{"compound": "C40 titanium disilicide", "space_group": "P6₂22", "system": "(0001) facet, 10.9 Å thick film", "method": "DFT-LDA", "surface energy σ [J m⁻²]": 2.09}
{"compound": "ordered MoS₀.₅SeTe₀.₅", "space_group": "Cm", "system": "2D slab, 1-layer-thick film", "method": "HISS", "theoretical electronic band gap [eV]": 1.95}
{"compound": "Ni₃O₈", "space_group": "R3̄", "method": "PBEsol+DMFT", "remark": "not the ground state", "largest local d moment surviving at long times in the paramagnet [Bohr magnetons]": 1.254, "instantaneous d-shell moment (maximum over sites) [Bohr magnetons]": 1.611}
{"compound": "Ba2CaRuO6", "space_group": "Fm-3m", "method": "vdW-DF2", "remark": "not the ground state; doubtful: it includes the strain energy of another functional's geometry", "ΔHf [eV atom⁻¹]": -2.61}